Simulation summary

crystal, system, theory, remark, "surface coverage that minimizes the energy per molecule (out of 3.72, 4.46 and 5.58) [molecules/nm²]"
bare (110)-oriented copper surface, "ordered monolayer of the carboxylic acid C13H26O2 (R-COOH → RCOO* + ½ H2, R = dodecyl)", BEEF-vdW on rev-vdW-DF2 geometries, this kind of calculation missed its lab check, 3.72